Calculated properties

crystal, case, functional, remark, E − E_Pca2_1 [meV per formula unit]
monoclinic (P21/c) Hf0.75Zr0.25O2 with uncompensated vacancies on 1.56% of the O sites, "stress-free, one quasi-random Hf24Zr8O63 cell", r2SCAN+rVV10, not checked against measurements, -34.9
aluminum-doped tetragonal ZrO2 (space group P42/nmc) with Al on 6.25% of its cation sites and compensating vacancies on 1.56% of its O sites, "stress-free, one quasi-random Zr30Al2O63 cell", HSE06 on r2SCAN+rVV10 geometries, the same calculation in r2SCAN+rVV10 missed its lab check, 3.8
In/Ta co-doped orthorhombic Pbcn Hf0.5Zr0.5O2 with 12.5% In and 12.5% Ta on the cation sites, "stress-free, one quasi-random Hf12Zr12In4Ta4O64 cell", PBEsol, not checked against measurements, 37.6
antipolar orthorhombic (Pbca) ZrO2 with Ga on 6.25% of the cation sites and F on 3.12% of the anion sites, "stress-free, one quasi-random Zr30Ga2O62F2 cell", r2SCAN, not checked against measurements, 7.9